beta-silicon nitride, under 4 GPa by PBE → computed E_gap 4.30 eV [measured: Si3N4 (amorphous) at ambient pressure: band gap = 5.0 eV (stoichiometric)]